{"compound": "BaSrW2O8", "space_group": "I-4, no. 82", "method": "DFT-HSE06", "remark": "doubtful: it includes the strain energy of another functional's geometry", "E_mix (ref. BaWO4 and SrWO4, both I41/a) [meV atom⁻¹]": 8.938}